Within PBEsol on HSE06 geometries, the titanium–vacancy complex (Ti(Mg)–V(O)) in MgO (charge -1, spin 3/2, about C4v symmetry, nucleus: Mg with 5 O at 2.12 to 2.13 Å, 3.92 Å from the atom with the most spin) (remark: not a gapped ground state in this method) is found to have a ²⁵Mg nuclear quadrupole coupling constant of 1.36 MHz and an integrated spin magnetization in the atom's Voronoi volume of -0.026 electrons.